First-principles data

Compound, Space group, Functional, Bulk modulus [GPa]
monoclinic Ca7Ru16SiO48, Cm, DFT-r2SCAN, 104